Calculated properties

According to r2SCAN, Nb3AuC in Cmcm has an absorption of a small sphere in water (400 to 700 nm) of 13 μm²/μm³ and an absorption of a small sphere in water (700 to 1350 nm) of 4.1 μm²/μm³.
According to r2SCAN, monoclinic Sr5In4 in No. 12 has an absorption of a small sphere in water (400 to 700 nm) of 31 μm²/μm³ and an absorption of a small sphere in water (700 to 1350 nm) of 7.5 μm²/μm³.
According to r2SCAN, tetragonal LaAu2Al4Ge in No. 129 has an absorption of a small sphere in water (400 to 700 nm) of 12 μm²/μm³ and an absorption of a small sphere in water (700 to 1350 nm) of 6.5 μm²/μm³.
At the r2SCAN level, cubic HfCoNiGa in No. 216 shows an absorption of a small sphere in water (400 to 700 nm) of 12 μm²/μm³ and an absorption of a small sphere in water (700 to 1350 nm) of 3.1 μm²/μm³.
According to r2SCAN, rhombohedral Ca3ScRh8 in No. 160 has an absorption of a small sphere in water (400 to 700 nm) of 15 μm²/μm³ and an absorption of a small sphere in water (700 to 1350 nm) of 2.6 μm²/μm³.
At the r2SCAN level, PdP4 in P21/c shows an absorption of a small sphere in water (400 to 700 nm) of 12 μm²/μm³ and an absorption of a small sphere in water (700 to 1350 nm) of 9.3 μm²/μm³.
At the r2SCAN+rVV10 level, rhombohedral CsTa4S8 in No. 166 shows an absorption of a small sphere in water (400 to 700 nm) of 26 μm²/μm³ and an absorption of a small sphere in water (700 to 1350 nm) of 9.8 μm²/μm³.
According to r2SCAN, orthorhombic Hf3Rh2PdGaAl2 in No. 38 has an absorption of a small sphere in water (400 to 700 nm) of 12 μm²/μm³ and an absorption of a small sphere in water (700 to 1350 nm) of 4.4 μm²/μm³.
At the r2SCAN+rVV10 level, rhombohedral silver bismuth ditelluride in No. 166 shows an absorption of a small sphere in water (400 to 700 nm) of 5.3 μm²/μm³ and an absorption of a small sphere in water (700 to 1350 nm) of 0.35 μm²/μm³.
At the r2SCAN level, tetragonal Ni2VGa in No. 139 shows an absorption of a small sphere in water (400 to 700 nm) of 9.4 μm²/μm³ and an absorption of a small sphere in water (700 to 1350 nm) of 5.5 μm²/μm³.
According to r2SCAN, orthorhombic Hf2RhIr in No. 63 has an absorption of a small sphere in water (400 to 700 nm) of 14 μm²/μm³ and an absorption of a small sphere in water (700 to 1350 nm) of 4.4 μm²/μm³.
According to r2SCAN, tetragonal lithium iron arsenide in No. 129 has an absorption of a small sphere in water (400 to 700 nm) of 14 μm²/μm³ and an absorption of a small sphere in water (700 to 1350 nm) of 2.9 μm²/μm³.
At the r2SCAN level, rhombohedral MgPd2Zn2Ga2 in No. 166 shows an absorption of a small sphere in water (400 to 700 nm) of 17 μm²/μm³ and an absorption of a small sphere in water (700 to 1350 nm) of 2.9 μm²/μm³.
According to r2SCAN+rVV10, orthorhombic Ag2HgGeTe2Se2 in No. 42 has an absorption of a small sphere in water (400 to 700 nm) of 9.9 μm²/μm³ and an absorption of a small sphere in water (700 to 1350 nm) of 3.6 μm²/μm³.
According to r2SCAN, hexagonal LaZnGe in No. 194 has an absorption of a small sphere in water (400 to 700 nm) of 13 μm²/μm³ and an absorption of a small sphere in water (700 to 1350 nm) of 3.8 μm²/μm³.
At the r2SCAN level, tetragonal LaNi4Sb2 in No. 136 shows an absorption of a small sphere in water (400 to 700 nm) of 19 μm²/μm³ and an absorption of a small sphere in water (700 to 1350 nm) of 6.7 μm²/μm³.